AlSCNCl₂ in Pmc2₁ by r2SCAN+rVV10 => average volume per atom 18.9 Å³/atom